Calculated properties

a short-circuited Mo(110)/wurtzite Al0.67Sc0.33N(0001)/Mo(110) capacitor (8 cation planes thick, ordered alloy with zigzag chains of the rarer cation, bcc Mo strained to fit the film, abrupt single-domain model, with Hf in place of all the outermost cations at its top interface, polarized toward the top interface) was studied in TASK on r2SCAN+rVV10 geometries (remark: not checked against measurements), where its ΔΦBn (top interface, vs. stoichiometric interface) equals -0.39 eV.
Within r2SCAN+rVV10, an orthorhombic (Pca2_1) Hf0.5Zr0.5O2(001) ferroelectric capacitor with N-terminated TiN(111) electrodes at zero bias (8 cation planes thick, ordered alloy, rock-salt TiN strained to fit the film, abrupt single-domain model, polarization counted from cubic fluorite, with 1 O added for each outermost cation at its top interface, polarized away from the top interface) (remark: not checked against measurements; an electrode reconstructed; sensitive to spin; an electrode reconstructed in the reference capacitor) is found to have a ΔΦBn (top interface, vs. stoichiometric interface) of 1.05 eV.